DFT results

When cubic ZnY3C in Pm-3m is calculated with r2SCAN-L, the formation enthalpy is -0.35 eV per atom.

We ran DFT-LDA on CsRbK2OI2 in I4mm (remark: doubtful: it includes the strain energy of another functional's geometry) and found that its formation enthalpy is -1.59 eV per atom.

When orthorhombic Ba3Hf2ZrO9 in Cmmm is calculated with rVV10 (remark: doubtful: it includes the strain energy of another functional's geometry), the formation enthalpy is -3.61 eV per atom.

We ran BLYP on hexagonal Ti4ZnC2Sb in P-6m2 (remark: doubtful: it includes the strain energy of another functional's geometry) and found that its formation enthalpy is -0.63 eV per atom.

When orthorhombic copper(I) oxide (Cu2O) in Cmcm is calculated with SevenNet-0 (machine-learned potential) (remark: doubtful: it relaxed to a cell whose proportions differ from the given one's by over 8%), the formation enthalpy is -0.41 eV per atom. Experimentally, Cu2O (Pn-3m) has a formation enthalpy of -40 kcal/mol.

We ran DFT-LDA on orthorhombic LaBr2Cl in Cmcm and found that its formation enthalpy is -2.49 eV per atom.

When tetragonal CaLa2Ga3 in P4/mmm is calculated with DFT-LDA, the formation enthalpy is -0.52 eV per atom.

When tetragonal Ti4RuCu3 in P4mm is calculated with DFT-LDA, the formation enthalpy is -0.16 eV per atom.

When rhombohedral AuBiS2 in R-3m is calculated with SCAN+rVV10, the formation enthalpy is -0.20 eV per atom.

We ran GGA-PBEsol on HfPdAgAl in F-43m and found that its formation enthalpy is -0.50 eV per atom.

When tetragonal Na2AgNbO4 in I-42m is calculated with DFT-LDA (remark: doubtful: it includes the strain energy of another functional's geometry), the formation enthalpy is -1.98 eV per atom.

We ran DFT-LDA on orthorhombic Pd2CuAl in Cmmm (remark: doubtful: it includes the strain energy of another functional's geometry) and found that its formation enthalpy is -0.60 eV per atom.

When tetragonal RbKZnO2 in I4mm is calculated with DFT-LDA, the formation enthalpy is -1.45 eV per atom.

When SnPbSi in P3m1 is calculated with HSE, the formation enthalpy is 0.27 eV per atom.

We ran LAK on ZrTiOSe in P-6m2 and found that its formation enthalpy is -1.69 eV per atom.

When orthorhombic Sc2AlN3 in Pmmm is calculated with DFT-LDA, the formation enthalpy is -1.96 eV per atom.